First-principles data

[PBEsol ΔSCF on r2SCAN+rVV10 geometries] bare β-Si3N4(0001), surface Si atom (bonded to 3 N, and to O of the adsorbate; 0.3 Å below the adsorbate-free surface's top heavy atom; one of 3 alike) beside intact adsorbed W(CO)6, coverage 0.67 per nm² (remark: its lab check passed, but had no case like this; the surface is metastable, as it has a lower form): Si 2p3/2 core-level binding energy (CLBE, from the surface's pre-adsorption vacuum level, aligned to one measured peak) = 107.34 eV, Si 2p3/2 relative binding energy (substrate line set to zero) = 0.61 eV
[r2SCAN ΔSCF on r2SCAN+rVV10 geometries] H–Si(111) (one Si–H bond per top-layer atom), surface Si atom (bonded to H and 3 Si; 0.9 Å below the adsorbate-free surface's top heavy atom) beside reacted SOCl2 (split into ClOS (on Si) and Cl (on Si)), surface coverage 0.87 nm⁻² (remark: its lab check passed, but had no case like this; other products may be lower): Si 2p3/2 core-level binding energy (CLBE, from the surface's pre-adsorption vacuum level, aligned to one measured peak) = 104.08 eV, Si 2p3/2 relative binding energy (substrate line set to zero) = 0.09 eV, initial-state term of ΔEB(Si 2p3/2) relative to the substrate line = -0.10 eV, final-state contribution to the Si 2p3/2 core-level shift relative to the substrate peak = 0.19 eV